First-principles data

According to r2SCAN+rVV10 with HSE06 band edges, AlPO₄(101̄0) [P3₁21]/GeO₂(101̄0) [P3₁21] has a ΔEv (film relative to the substrate) of 0.50 eV and a ΔEc (film relative to the substrate) of 2.91 eV.
At the r2SCAN+rVV10 with HSE06 band edges level, LaAlO₃(100) [Pm3̄m]/Cd₂GeAs₄(001) [Pnma] shows a ΔEv (film relative to the substrate) of -3.23 eV and a ΔEc (film relative to the substrate) of 0.91 eV.
According to r2SCAN+rVV10 with HSE06 band edges, GeO₂(101) [P4₂/mnm]/Bi₂Te₃(0001) [R3̄m] has a ΔEv (film relative to the substrate) of -3.16 eV and a ΔEc (film relative to the substrate) of 0.51 eV.
At the r2SCAN+rVV10 with HSE06 band edges level, F-43m BAs(110) on Pa-3 PtAs2(110) shows a ΔEv (film relative to the substrate) of 0.01 eV and a ΔEc (film relative to the substrate) of 1.12 eV.
At the r2SCAN+rVV10 with HSE06 band edges level, ZrSiO₄(110) [I4₁/amd]/SiO₂(101) [I4̄2d] shows a ΔEv (film relative to the substrate) of 0.74 eV and a ΔEc (film relative to the substrate) of -0.60 eV.
According to r2SCAN+rVV10 with HSE06 band edges, LaInO₃(110) [Pnma]/GeO₂(101̄0) [P3₁21] has a ΔEv (film relative to the substrate) of 1.38 eV and a ΔEc (film relative to the substrate) of 0.30 eV.
At the r2SCAN+rVV10 with HSE06 band edges level, R-3 CrGeTe3(0001) on P63mc CdS(10-10) shows a ΔEv (film relative to the substrate) of 0.78 eV and a ΔEc (film relative to the substrate) of -0.85 eV.
According to HSE, ZnSnAs₂(100) [I4̄2d]/AlAs(100) [F4̄3m], lattice match 2 (remark: not checked against measurements) has a ΔEv (film relative to the substrate) of 0.58 eV.
According to r2SCAN+rVV10 with HSE06 band edges, Bi₂OS₂(001) [P4/nmm]/ZnS(110) [F4̄3m] has a ΔEv (film relative to the substrate) of 0.94 eV and a ΔEc (film relative to the substrate) of -1.80 eV.
At the r2SCAN+rVV10 with HSE06 band edges level, BaTiO₃(100) [Amm2]/WSe₂(0001) [P6₃/mmc] shows a ΔEv (film relative to the substrate) of -2.01 eV and a ΔEc (film relative to the substrate) of 0.11 eV.
According to r2SCAN+rVV10 with HSE06 band edges, CrGeTe₃(0001) [R3̄]/PtS(100) [P4₂/mmc] (remark: this method missed its lab check) has a ΔEv (film relative to the substrate) of 0.07 eV and a ΔEc (film relative to the substrate) of -0.91 eV.
At the r2SCAN+rVV10 with dielectric-dependent hybrid r2SCAN band edges level, CuAlTe₂(001) [I4̄2d]/InAs(100) [F4̄3m], lattice match 2 (remark: not checked against measurements) shows a ΔEv (film relative to the substrate) of 0.28 eV.
At the r2SCAN+rVV10 with HSE06 band edges level, Ge₄As₂Te₇(0001) [R3̄m]/LaAsTe(100) [Pnma] shows a ΔEv (film relative to the substrate) of -0.32 eV.
According to r2SCAN+rVV10 with HSE06 band edges, BaTiO₃(100) [P4mm]/Ba₂PdF₆(100) [Cmce] has a ΔEv (film relative to the substrate) of -0.09 eV and a ΔEc (film relative to the substrate) of -0.83 eV.
At the r2SCAN+rVV10 with HSE06 band edges level, Bi₂OS₂(001) [P4/nmm]/InGa₃N₄(010) [Cm] [wurtzite (11-20)] shows a ΔEv (film relative to the substrate) of 0.71 eV and a ΔEc (film relative to the substrate) of -0.81 eV.
According to r2SCAN+rVV10 with HSE06 band edges, P42/mnm SnO2(101) on Pbca ZnAs(001) has a ΔEv (film relative to the substrate) of -2.69 eV and a ΔEc (film relative to the substrate) of -0.75 eV.
At the r2SCAN+rVV10 with HSE06 band edges level, PbSe(100) [Fm3̄m]/Y₂Ge₂O₇(001) [P4₃2₁2] shows a ΔEv (film relative to the substrate) of 3.26 eV and a ΔEc (film relative to the substrate) of -2.42 eV.
At the r2SCAN+rVV10 with HSE06 band edges level, FeSe₂(010) [Pnnm]/InSb(100) [F4̄3m] shows a ΔEv (film relative to the substrate) of -0.64 eV and a ΔEc (film relative to the substrate) of 0.85 eV.
According to r2SCAN+rVV10 with HSE06 band edges, Cd₂GeAs₄(001) [Pnma]/SrO₂(001) [I4/mmm] has a ΔEv (film relative to the substrate) of 2.00 eV and a ΔEc (film relative to the substrate) of -1.97 eV.
At the r2SCAN+rVV10 with HSE06 band edges level, CeO₂(111) [Fm3̄m]/BP(111)B [F4̄3m] shows a ΔEv (film relative to the substrate) of -2.62 eV and a ΔEc (film relative to the substrate) of -1.09 eV.
At the r2SCAN+rVV10 with HSE06 band edges level, CuAlTe₂(110) [I4̄2d]/SnS(100) [Pnma] (remark: this method missed its lab check) shows a ΔEv (film relative to the substrate) of -0.20 eV.
According to r2SCAN+rVV10 with HSE06 band edges, ZnSnAs₂(101) [I4̄2d]/AgGaSe₂(101) [I4̄2d] (remark: this method missed its lab check) has a ΔEv (film relative to the substrate) of 0.49 eV and a ΔEc (film relative to the substrate) of -0.26 eV.
According to r2SCAN+rVV10, I-42d ZnSnAs2(101) on I-42d AgInSe2(101), fit 2 (remark: this method missed its lab check) has a ΔEv (film relative to the substrate) of 0.28 eV and a ΔEc (film relative to the substrate) of 0.21 eV.
At the r2SCAN+rVV10 with HSE06 band edges level, InAs(100) [F4̄3m]/MgGeAs₂(001) [I4̄2d] (remark: not checked against measurements) shows a ΔEv (film relative to the substrate) of 0.21 eV.
According to r2SCAN+rVV10 with HSE06 band edges, ZnSb(001) [Pbca]/Ba₂TiO₄(001) [P2₁/c] has a ΔEv (film relative to the substrate) of 4.10 eV and a ΔEc (film relative to the substrate) of -1.09 eV.
At the r2SCAN+rVV10 with HSE06 band edges level, Cu₂HgSiTe₄(110) [I4̄2m]/SiO₂(011̄1) [P3₂21] shows a ΔEv (film relative to the substrate) of 4.31 eV and a ΔEc (film relative to the substrate) of -2.93 eV.
At the r2SCAN+rVV10 with HSE06 band edges level, Pa-3 PtP2(100) on P-43m Cu3NbS4(100) (remark: this method missed its lab check) shows a ΔEv (film relative to the substrate) of 0.47 eV.
According to r2SCAN+rVV10 with HSE06 band edges, P-3m1 CaMg2Bi2(0001) on P-4m2 AlGaAs2(001) [zincblende (100)] (remark: this method missed its lab check) has a ΔEv (film relative to the substrate) of 0.88 eV.
At the r2SCAN+rVV10 with HSE06 band edges level, GeSb₂Te₄(0001) [R3̄m]/B(101̄1) [R3̄m] (remark: this method missed its lab check) shows a ΔEv (film relative to the substrate) of -0.09 eV and a ΔEc (film relative to the substrate) of -2.02 eV.